[DFT-LDA] Sc2InGaN4 in Cmmm: calculated minimum vertical band gap = 0.787 eV
[GGA-PBEsol] 2H delafossite copper indium oxide, (11-20)-plane biaxial strain: +0.8%: calculated minimum vertical band gap = 0.622 eV